{"compound": "alpha-quartz silica", "space_group": "P3221", "system": "B on the Si site next to Al on the Si site, ground-state configuration in each charge state", "method": "r2SCAN", "remark": "the supercell may bias an open shell's anisotropy; not checked against measurements", "formation energy shift per percent of tensile biaxial (001) strain, q = -1, at E_F = E_V [meV/%]": -4, "rate of change of the formation energy with uniaxial-stress tensile strain along [100], q = -1, Fermi energy at the valence band edge, lowest value over orientations [meV/%]": -33, "maximum strain derivative of the defect formation energy over orientations, uniaxial tension along [100], charge state -1, Fermi level at the VBM [meV/%]": 29}